First-principles data

With r²SCAN+rVV10 with HSE06 band edges, we obtain for a Si-on-Cd substitution in ordered Mg0.75Cd0.25Te (#215) (ordered alloy) (remark: spin-orbit coupling matters here, and is left out; the host's gap may be too narrow) a transition level above valence band (+2/+1) of 1.12 eV, a transition level below conduction band (+2/+1) of 1.63 eV, a transition level above valence band (+1/0) of 1.48 eV and a transition level below conduction band (+1/0) of 1.28 eV.